Relaxed structures from a DFT study of these cases:
- interstitial Br in Ni2Al3 (P-3m1)
- a neutral Al vacancy in Ni2Al3 (P-3m1); the lowest of the inequivalent Al sites
- Br trapped at a vacancy of Al in Ni2Al3 (P-3m1); the lowest of the inequivalent Al sites
- a neutral Ni vacancy in Ni2Al3 (P-3m1)
- Br trapped at a vacancy of Ni in Ni2Al3 (P-3m1)
- Br migration by the interstitial mechanism in Ni2Al3 (P-3m1); at rest Br takes a site of Ni and pushes that atom out

They can include metastable forms, forms that only their symmetry keeps from distorting, and reference structures, such as a clean host or a free molecule. Many lattices were held, and may come from another functional. Learned potentials proposed many of the starting structures, and made any amorphous part.

A supercell (54 Al, 1 Br and 36 Ni atoms), relaxed in r2SCAN:
91
Lattice="-6.0015 3.465 -9.7319 -6.0015 -3.465 9.7319 0 6.93 9.7319" pbc="T T T"
Al -6.02 3.467 -4.849
Ni -8.003 2.314 -4.15
Ni -4.017 2.307 -4.147
Ni -5.997 5.786 -4.15
Al -9.998 1.165 -3.153
Al -5.991 8.09 -3.164
Al -6.003 1.168 -3.141
Al -7.991 4.621 -3.146
Al -4.026 4.645 -3.14
Al -8.015 2.307 -1.719
Al -3.976 2.318 -1.728
Al -6.006 5.802 -1.713
Ni -5.995 1.146 -0.724
Ni -9.998 1.16 -0.701
Ni -1.991 1.167 -0.738
Ni -8.007 4.624 -0.72
Ni -3.984 4.639 -0.728
Ni -6 8.081 -0.731
Al -5.971 3.476 -0.168
Al -4.007 6.936 -0.005
Ni -3.987 2.341 0.709
Ni -7.907 2.394 0.676
Ni -5.996 5.744 0.735
Al -10.346 0.99 1.671
Al -5.735 0.984 1.65
Al -1.978 1.125 1.683
Al -3.929 4.671 1.688
Al -8.105 4.785 1.686
Al -6.026 8.129 1.681
Al -6.149 3.417 2.603
Br -8.202 1.521 2.862
Al -3.849 2.293 3.176
Al -0.062 2.361 3.169
Al -5.976 5.944 3.177
Al -4.023 9.153 3.174
Ni -5.922 1.233 4.118
Ni -7.9 4.643 4.128
Ni -4.072 4.59 4.12
Ni -10.089 1.141 4.185
Ni -1.995 1.159 4.161
Ni -6.011 8.103 4.167
Al -3.995 0.006 4.87
Al -9.989 3.503 4.868
Al -1.999 3.485 4.9
Al -8.007 6.937 4.875
Al -3.993 6.925 4.899
Al -8.005 -0.048 5.123
Al -5.996 3.483 5.209
Ni -5.988 -1.144 5.577
Ni -8.018 2.313 5.613
Ni -3.971 2.319 5.611
Ni -10.002 5.794 5.586
Ni -5.993 5.81 5.608
Ni -1.997 5.78 5.58
Al -5.975 1.136 6.586
Al -3.965 4.648 6.584
Al -8.038 4.661 6.579
Al -1.996 8.037 6.588
Al -5.998 -1.136 8.013
Al -7.987 2.318 8.019
Al -4.002 2.32 8.021
Al -1.996 5.748 8.014
Al -10.003 5.776 8.018
Al -6 5.762 8.014
Ni -5.997 1.163 9.021
Ni -8.006 4.618 9.013
Ni -4.002 4.616 9.015
Al -3.964 6.923 9.627
Al -7.995 0.014 9.717
Al -4.004 -0.002 9.731
Al -6.007 3.47 9.722
Al -1.996 3.475 9.705
Al -8.002 6.929 9.682
Ni -6.025 -1.144 10.433
Ni -8.001 2.326 10.449
Ni -4.021 2.328 10.438
Ni -10.022 5.77 10.437
Ni -5.99 5.766 10.436
Ni -2 5.776 10.437
Al -6.01 1.179 11.441
Al -8 4.633 11.438
Al -3.991 4.627 11.437
Al -7.999 2.329 12.899
Al -4.026 2.33 12.906
Al -5.994 5.729 12.903
Al -2.007 5.78 12.89
Ni -6.006 1.169 13.883
Ni -8.002 4.635 13.891
Ni -3.998 4.625 13.887
Al -6 3.472 14.6
Al -6.034 3.451 19.327

A supercell (54 Al, 1 Br and 36 Ni atoms), relaxed in r2SCAN:
91
Lattice="-6.0015 3.465 -9.7319 -6.0015 -3.465 9.7319 0 6.93 9.7319" pbc="T T T"
Al -6.051 3.433 -4.619
Ni -8.036 2.295 -4.156
Ni -4.001 2.238 -4.091
Ni -6.028 5.826 -4.09
Al -10.003 1.156 -3.213
Al -4.001 4.536 -3.124
Al -7.982 2.316 -1.739
Al -4.001 2.289 -1.681
Al -6.053 5.734 -1.676
Ni -10.002 1.163 -0.881
Ni -5.999 1.148 -0.711
Ni -2.002 1.148 -0.711
Ni -7.998 4.619 -0.721
Ni -4.001 4.646 -0.701
Ni -5.958 8.056 -0.735
Al -5.986 3.463 0.008
Al -2.016 3.463 0.008
Al -4.001 6.915 0.115
Ni -7.985 2.323 0.683
Ni -4.001 2.288 0.734
Ni -6.018 5.769 0.739
Al -10.002 1.172 1.315
Al -5.973 1.106 1.69
Al -2.029 1.106 1.691
Al -4.001 4.602 1.725
Al -8.031 4.672 1.687
Al -6.062 8.08 1.694
Al -7.718 2.473 3.094
Al -0.284 2.473 3.094
Al -4.002 8.916 3.113
Al -4.001 2.314 3.166
Al -5.992 5.777 3.163
Br -10.002 1.16 3.563
Ni -8.002 4.599 4.139
Ni -6.04 1.155 4.159
Ni -1.963 1.155 4.16
Ni -4.002 4.619 4.164
Ni -5.981 8.111 4.167
Al -4.002 0.008 4.835
Al -7.999 6.93 4.834
Al -10.003 3.543 4.905
Al -5.969 3.478 4.939
Al -2.034 3.479 4.938
Al -4.001 6.886 4.942
Al -7.953 -0.031 5.112
Ni -5.968 -1.17 5.575
Ni -4.002 2.294 5.579
Ni -7.976 2.361 5.642
Ni -10.003 5.79 5.584
Ni -6.016 5.775 5.585
Ni -1.987 5.776 5.585
Al -5.949 1.161 6.589
Al -2.054 1.162 6.589
Al -4.001 4.62 6.59
Al -7.959 4.673 6.571
Al -0.043 4.673 6.571
Al -6.014 8.029 6.6
Al -1.988 8.029 6.6
Ni -10.002 3.423 7.32
Al -6.022 -1.15 7.993
Al -4.001 2.333 8.029
Al -10.003 5.818 8.017
Al -5.994 5.754 8.034
Al -2.008 5.754 8.034
Al -7.95 2.269 8.056
Ni -6.005 1.154 9.011
Ni -8.046 4.591 8.997
Ni -4.001 4.619 9.021
Al -4.001 0.023 9.672
Al -6.004 3.469 9.717
Al -1.998 3.469 9.717
Al -7.986 6.913 9.682
Al -4.001 6.921 9.701
Al -0.016 6.913 9.683
Ni -6.018 -1.142 10.415
Ni -4.001 2.316 10.438
Ni -10.003 5.767 10.444
Ni -5.996 5.77 10.447
Ni -2.006 5.77 10.447
Ni -7.986 2.304 10.471
Al -5.973 1.207 11.419
Al -7.943 4.615 11.425
Al -4.001 4.621 11.439
Al -8.013 2.312 12.895
Al -4.001 2.328 12.886
Al -6.018 5.775 12.897
Al -1.984 5.775 12.898
Ni -6.002 1.134 13.871
Ni -8.023 4.646 13.898
Ni -4.001 4.631 13.855
Al -6.006 3.465 14.565

A supercell (54 Al, 1 Br and 36 Ni atoms), relaxed in r2SCAN:
91
Lattice="-6.0015 3.465 -9.7319 -6.0015 -3.465 9.7319 0 6.93 9.7319" pbc="T T T"
Al -6.067 3.417 -4.58
Ni -8.049 2.283 -4.146
Ni -4.018 2.256 -4.103
Ni -6.072 5.816 -4.096
Al -2.002 1.148 -3.152
Al -3.976 4.605 -3.125
Al -7.99 2.318 -1.725
Al -4.001 2.31 -1.699
Al -5.983 5.765 -1.694
Ni -10.019 1.164 -0.846
Ni -5.985 1.161 -0.73
Ni -2.006 1.159 -0.725
Ni -7.997 4.618 -0.715
Ni -3.997 4.617 -0.694
Ni -5.998 8.082 -0.715
Al -5.994 3.47 0.007
Al -2.007 3.468 0.001
Al -7.996 6.926 -0.005
Al -4.001 6.92 0.007
Ni -7.975 2.271 0.725
Ni -3.993 2.302 0.722
Ni -6.008 5.778 0.726
Al -9.936 1.113 1.384
Al -5.895 1.148 1.678
Al -2.062 1.074 1.677
Al -8.009 4.636 1.704
Al -4.005 4.622 1.72
Al -6.02 8.08 1.703
Ni -7.909 -0.054 2.339
Al -0.516 2.608 3.03
Al -7.838 2.395 3.147
Al -3.993 9.057 3.147
Al -3.999 2.323 3.173
Al -6.005 5.776 3.16
Br -10.47 1.439 3.595
Ni -6.061 1.126 4.134
Ni -2.015 1.165 4.183
Ni -8.025 4.581 4.16
Ni -4.008 4.623 4.164
Ni -5.979 8.124 4.159
Al -4.019 0.007 4.848
Al -7.989 6.922 4.837
Al -5.983 3.471 4.903
Al -3.998 6.91 4.901
Al -8.042 0.023 4.972
Al -2.06 3.499 4.988
Al -9.993 3.549 5.161
Ni -6.008 -1.151 5.578
Ni -4.023 2.302 5.597
Ni -7.962 2.351 5.631
Ni -10.003 5.83 5.586
Ni -6.007 5.778 5.576
Ni -2.006 5.798 5.598
Al -4.019 -2.299 6.541
Al -2.07 1.15 6.603
Al -5.996 1.159 6.581
Al -4.019 4.63 6.589
Al -7.95 4.664 6.597
Al -0.032 4.684 6.603
Al -6.014 8.021 6.595
Al -6.028 -1.14 7.991
Al -8.003 2.31 8.033
Al -4.023 2.319 8.031
Al -10.004 5.76 8.007
Al -5.971 5.759 8.033
Al -2.02 5.789 8.031
Ni -6.008 1.157 9.008
Ni -7.999 4.603 9.003
Ni -3.995 4.617 9.021
Al -7.976 6.914 9.572
Al -4.002 0.007 9.703
Al -5.989 3.466 9.707
Al -3.995 6.919 9.707
Ni -6.031 -1.139 10.395
Ni -3.985 2.309 10.442
Ni -1.992 5.761 10.442
Ni -7.992 2.307 10.454
Ni -9.955 5.77 10.458
Ni -6.012 5.781 10.45
Al -5.963 1.249 11.41
Al -7.944 4.53 11.411
Al -3.979 4.607 11.437
Al -8.012 2.3 12.906
Al -3.994 2.293 12.903
Al -5.928 5.732 12.9
Al -1.982 5.778 12.902
Ni -6.019 1.164 13.916
Ni -3.992 4.615 13.867
Ni -8.008 4.686 13.866
Al -6.017 3.478 14.58
Al -6.008 3.462 19.436

A supercell (53 Al, 1 Br and 36 Ni atoms), relaxed in r2SCAN:
90
Lattice="-6.0015 3.465 -9.7319 -6.0015 -3.465 9.7319 0 6.93 9.7319" pbc="T T T"
Al -5.993 3.46 -9.709
Al -6.008 3.469 -4.869
Ni -8.003 2.306 -4.152
Ni -4.028 2.326 -4.171
Ni -5.998 5.776 -4.152
Al -9.991 1.14 -3.164
Al -6.017 1.14 -3.163
Al -8.003 4.621 -3.154
Al -3.995 4.639 -3.164
Al -5.982 8.079 -3.164
Br -2.004 1.142 -2.973
Al -8.004 2.313 -1.712
Al -4.145 2.393 -1.678
Al -6.005 5.773 -1.712
Ni -9.999 1.155 -0.713
Ni -6.008 1.155 -0.713
Ni -8.003 4.62 -0.718
Ni -4.004 4.625 -0.713
Ni -5.999 8.081 -0.713
Ni -2.001 1.155 -0.611
Al -4.011 -0.006 0.023
Al -9.987 3.475 0.049
Al -6.02 3.476 0.048
Al -2.002 3.476 0.024
Al -8.003 6.909 0.05
Ni -8.004 2.304 0.716
Ni -4.002 2.31 0.716
Ni -5.997 5.778 0.716
Al -10.001 1.159 1.711
Al -6.005 1.158 1.711
Al -2.002 1.155 1.744
Al -8.003 4.62 1.706
Al -4.006 4.622 1.711
Al -6.002 8.081 1.711
Al -8.003 2.332 3.145
Al -6.023 5.764 3.144
Al -4.003 2.312 3.154
Ni -10.011 1.163 4.141
Ni -5.995 1.164 4.14
Ni -8.002 4.62 4.142
Ni -4.006 4.611 4.142
Ni -6.013 8.088 4.141
Ni -2.002 1.156 4.157
Al -8.002 0.046 4.748
Al -4.04 6.909 4.742
Al -3.996 0.004 4.862
Al -10 3.467 4.865
Al -6.006 3.467 4.863
Al -2.002 3.461 4.865
Al -8.002 6.926 4.865
Ni -5.975 -1.139 5.559
Ni -8.002 2.314 5.576
Ni -4.006 2.312 5.58
Ni -2.003 5.749 5.563
Ni -10 5.773 5.576
Ni -6.004 5.774 5.576
Al -6.009 1.174 6.568
Al -8.002 4.62 6.572
Al -4.024 4.612 6.569
Al -8.003 2.318 8.02
Al -4 2.307 8.02
Al -9.997 5.771 8.02
Al -6.01 5.771 8.021
Al -5.861 -1.072 8.054
Al -2.002 5.605 8.056
Ni -6.001 1.159 9.019
Ni -8.003 4.62 9.005
Ni -4.006 4.615 9.019
Al -10.001 3.467 9.731
Al -6.005 3.466 9.731
Al -8.004 6.928 9.73
Ni -6.003 -1.156 10.448
Ni -8.003 2.316 10.444
Ni -4.007 2.313 10.447
Ni -9.998 5.773 10.445
Ni -6.009 5.772 10.445
Ni -2.001 5.776 10.449
Al -5.999 1.156 11.443
Al -8.004 4.62 11.424
Al -4.002 4.616 11.443
Al -6.002 -1.153 12.887
Al -8.003 2.29 12.87
Al -3.981 2.299 12.876
Al -10.021 5.788 12.87
Al -5.985 5.787 12.869
Al -2.001 5.774 12.887
Ni -8.003 4.622 13.837
Ni -5.999 1.145 13.872
Ni -3.992 4.623 13.873
Al -5.964 3.443 14.478

A supercell (54 Al, 1 Br and 35 Ni atoms), relaxed in r2SCAN:
90
Lattice="-6.0015 3.465 -9.7319 -6.0015 -3.465 9.7319 0 6.93 9.7319" pbc="T T T"
Al -6.048 3.493 -5.114
Ni -7.965 2.31 -4.162
Ni -5.983 5.744 -4.162
Br -4 2.311 -3.547
Al -10.004 1.155 -3.163
Al -7.996 4.617 -3.164
Al -6.001 8.087 -3.163
Al -8.034 2.356 -1.692
Al -6.057 5.781 -1.692
Al -4.003 2.312 -1.307
Ni -6.023 1.145 -0.685
Ni -1.982 1.145 -0.685
Ni -10.004 1.166 -0.727
Ni -8.008 4.624 -0.714
Ni -4.002 4.644 -0.685
Ni -6.012 8.082 -0.727
Al -10.004 3.469 0.013
Al -8.006 6.93 0.013
Al -4.003 -0.02 0.058
Al -6.021 3.477 0.058
Al -1.984 3.477 0.058
Ni -8.009 2.309 0.718
Ni -6.003 5.782 0.718
Ni -4.002 2.311 0.885
Al -6.021 1.146 1.737
Al -1.984 1.146 1.737
Al -10.004 1.155 1.695
Al -8.023 4.633 1.699
Al -4.002 4.642 1.737
Al -6.002 8.087 1.695
Al -7.988 2.362 3.136
Al -6.039 5.738 3.136
Al -4.002 2.311 3.208
Ni -10.004 1.222 4.102
Ni -7.993 4.615 4.148
Ni -6.059 8.054 4.103
Ni -5.971 1.174 4.154
Ni -2.032 1.174 4.154
Ni -4.002 4.585 4.154
Al -7.957 0.028 4.616
Al -4.002 6.878 4.616
Al -10.004 3.506 4.8
Al -8.038 6.911 4.8
Al -4.002 -0.008 4.901
Al -6.01 3.47 4.9
Al -1.994 3.47 4.901
Ni -6.04 -1.155 5.569
Ni -8.023 2.279 5.569
Ni -4.002 2.311 5.602
Ni -10.003 5.776 5.574
Ni -5.985 5.809 5.569
Ni -2.019 5.809 5.569
Al -6.01 1.152 6.567
Al -10.003 1.468 6.63
Al -8.004 4.622 6.569
Al -4.002 4.63 6.567
Al -6.272 7.931 6.629
Al -5.971 -1.109 8.04
Al -7.949 2.316 8.04
Al -4.002 2.311 8.019
Al -5.98 5.726 8.04
Al -2.025 5.726 8.04
Al -10.004 5.776 8.011
Ni -5.999 1.159 9.018
Ni -7.995 4.616 9.005
Ni -4.002 4.616 9.018
Al -10.004 3.479 9.727
Al -6 3.465 9.746
Al -11.994 6.925 9.727
Al -8.014 6.925 9.727
Ni -5.998 -1.156 10.45
Ni -8.003 2.317 10.45
Ni -4.002 2.311 10.443
Ni -10.005 5.777 10.427
Ni -6.008 5.773 10.45
Ni -1.997 5.773 10.45
Al -5.982 1.167 11.431
Al -8.004 4.622 11.427
Al -4.001 4.598 11.431
Al -6.018 -1.104 12.868
Al -7.966 2.273 12.868
Al -4.002 2.311 12.877
Al -10.004 5.776 12.851
Al -5.951 5.764 12.868
Al -2.052 5.764 12.868
Ni -7.946 4.588 13.834
Ni -6.012 1.15 13.88
Ni -4.002 4.632 13.88
Al -5.967 3.446 14.533
Al -7.733 4.465 16.362
